When interstitial hydrogen near the interface of amorphous SiO$_{2}$ on (010) β-Ga$_{2}$O$_{3}$ (d = 1.6 Å from interface 2 into a-SiO$_{2}$, bonding: 1 O (q = +1), 1 Ga (q = -1)) is calculated with HSE06 (remark: one site in one model; includes a wider rearrangement of the stack; its depth differs with its charge; this method missed its lab check), the ε(+1/-1) above the β-Ga$_{2}$O$_{3}$ valence band maximum is 3.39 eV, the transition level below conduction band of β-Ga2O3 (+1/-1) is 0.80 eV, the +1/-1 CTL referenced to the VBM of amorphous SiO$_{2}$ is 3.19 eV and the trap depth below the conduction band of amorphous SiO$_{2}$, +1/-1 transition is 4.28 eV.